Within PBE, the O_Cl defect (next to 2 Cr) in Tl2CrMnCl6 (P4/mmm) (8.33% O) is found to have a density of states within about 0.4 eV of the Fermi level of 0.221 states/eV per atom, a spin polarisation near the Fermi level of 95.51 %, a net spin moment of the cell of 17 μB and a largest spin moment on one atom of 4.333 μB.

ordered Zr0.25Ti0.75Si2 (Amm2) was studied in AM05, where its density of states within about 0.4 eV of the Fermi level equals 0.296 states/eV per atom.

Within LDA, InGa2As2Bi (P3m1) (remark: doubtful) is found to have a density of states within about 0.4 eV of the Fermi level of 0.184 states/eV per atom.

Within PBE, W4Sn3MoS16 (P-6m2) is found to have a density of states within about 0.4 eV of the Fermi level of 0.168 states/eV per atom.

The Al_i (q = 0) defect in dhcp aluminum (48-atom cell) was studied in PBEsol (remark: doubtful), where its density of states within about 0.4 eV of the Fermi level equals 0.436 states/eV per atom.

The In_Ge defect in copper germanide (Cu3Ge) (P-6m2) (1 in 9) was studied in PBEsol, where its density of states within about 0.4 eV of the Fermi level equals 0.332 states/eV per atom.

Within r2SCAN, Lu8Te (P-62m) is found to have a density of states within about 0.4 eV of the Fermi level of 0.892 states/eV per atom.

Within PBE, MnFe2Pt4Ni5 (P4mm) is found to have a density of states within about 0.4 eV of the Fermi level of 0.855 states/eV per atom, a spin polarisation near the Fermi level of -33.46 % and a largest spin moment on one atom of 3.364 μB.

Within LDA, W substituting for V in rutile VO2 (P42/mnm) (12.5% W) is found to have a density of states within about 0.4 eV of the Fermi level of 0.671 states/eV per atom, a spin polarisation near the Fermi level of 1.39 %, a net spin moment of the cell of 0.470 μB and a largest spin moment on one atom of 0.099 μB.

The H_i (q = 0) defect in TaNbN (P3m1) (27-atom cell) was studied in PBEsol, where its density of states within about 0.4 eV of the Fermi level equals 0.401 states/eV per atom.

Within r²SCAN+rVV10, the Bi_Te defect (site 3 of 5) in Ge2InSbTe5 (P3m1) (1 in 20) is found to have a density of states within about 0.4 eV of the Fermi level of 0.268 states/eV per atom.

The V_W (q = 0) defect in Ta2WC3 (P21/m) (24-atom cell) was studied in PW91, where its density of states within about 0.4 eV of the Fermi level equals 0.296 states/eV per atom.